Computed values

ωB97M-V//r²SCAN+rVV10 run on silanol-terminated SiO2(101) in the α-cristobalite structure, α_OH = 4.9 OH/nm² (single silanols only), reaction O-SiMe2(NMe2)* + H2O + H2O → O-SiMe2(OH)* + HNMe2 + H2O (co-reactant's ligand exchange; following O-H* + SiMe2(NMe2)2 → O-SiMe2(NMe2)* + HNMe2; the grafted Si is bonded to one O of the surface), slab model with a 1.63 nm² lateral cell (remark: not checked against measurements) finished: co-adsorption energy of both molecules before reaction, negative if bound = -0.72 eV, net reaction energy including product desorption, from separated reactants to separated products = -0.27 eV, reaction energy from separated reactants to separated products, best site found = -0.47 eV, E(adsorbed products) − E(separated reactants), before desorption = -1.18 eV, total desorption energy of the two gaseous products = 0.91 eV
r²SCAN+rVV10 run on Ge(110), with one H on each top Ge atom, etch step (*Ge)(*GeH)2GeH + H2O(g) + H2O(g) → (*Ge)(*GeH)2Ge(OH) + H2(g) + H2O(g) (H2O replacing H, with a second H2O as the proton's relay), 1.36 nm² cell (remark: not checked against measurements) finished: co-adsorption energy of the two reactant molecules (negative if bound) = -0.53 eV, reaction energy ΔE_r (free reactants → free products) = -0.05 eV, reaction energy ΔE_r (free reactants to adsorbed products, desorption excluded) = -0.47 eV, total desorption energy of the two gaseous products = 0.41 eV
rev-vdW-DF2//r²SCAN+rVV10 run on (2×1)-reconstructed Si(100) carrying one H on every dimer atom, etch step (*Ge)2(*GeH)SiF + HF(g) + H2O(g) → (*Ge)2SiF2 + *GeH2 + H2O(g) (HF breaking the Si-Ge dimer bond, with H2O as the proton's relay; Ge in place of three of the site's Si neighbours), periodic surface cell, 1.18 nm² in area (remark: not checked against measurements) finished: co-adsorption energy of both molecules before reaction (negative if bound) = -0.73 eV, reaction energy ΔE = E(separated products) − E(separated reactants) = -1.28 eV, energy of the adsorbed products relative to the separated reactants, before desorption = -1.47 eV, desorption energy of the volatile product = 0.19 eV
RPBE//r²SCAN+rVV10 run on F-covered amorphous HfO2 (6.7 F atoms/nm²), etch step *HfF4 + *O + HF(g) + HF(g) → *HfF4-F + *O-H + HF(g) (HF splitting its H-F bond over HfF4 and O, with a second HF as the proton's relay), initial bond lengths at one Hf site: Hf–O 1.96, 2.03, 2.03 Å, Hf–F 2.16, 2.18, 2.25, 2.43 Å, cell area 1.19 nm² (remark: not checked against measurements; one patch of a glass that a learned potential made; one site of one small amorphous model; the surface is metastable, as it has a lower form) finished: co-adsorption energy of both molecules before reaction (negative if bound) = -0.61 eV
ωB97M-V//r²SCAN+rVV10 with a CCSD(T) cluster correction run on Si0.5Ge0.5(100)-(2×1) surface, each dimer atom capped by one H, etch step (*Ge)(*GeH)(*Si)SiH + HF(g) + H2O(g) → (*Ge)(*GeH)(*Si)SiF + H2(g) + H2O(g) (HF replacing H, with H2O as the proton's relay), initial first coordination shell of one Si: H, Si, Ge and Ge at 1.49, 2.36, 2.40 and 2.45 Å respectively, in-plane cell area 1.22 nm² (remark: not checked against measurements; one random arrangement of the alloy) finished: co-adsorption energy of both molecules before reaction (negative if bound) = -0.66 eV, reaction energy ΔE = E(separated products) − E(separated reactants) = -0.93 eV, energy of the adsorbed products relative to the separated reactants, before desorption = -1.34 eV, total desorption energy of both gaseous products = 0.41 eV
r²SCAN+rVV10 run on amorphous Si3N4 with 4.3 F and 4.3 NH per nm², etch step (*N)2SiF2 + HF(g) + NH3(g) → (*N)SiF3 + *NH + NH3(g) (HF breaking the Si-N back bond, with NH3 as the proton's relay; once the site has reacted with 1 HF), at the Si that starts bonded to F at 1.58, F at 1.58, N at 1.72 and N at 1.74 Å, whose 1.72 Å bond breaks, 1.16 nm² cell (remark: not checked against measurements; a lower adsorbed state, with the proton already passed, may exist; one patch of a glass that a learned potential made; one site of one small amorphous model; the surface is metastable, as it has a lower form) finished: co-adsorption energy of the two reactant molecules (negative if bound) = -1.34 eV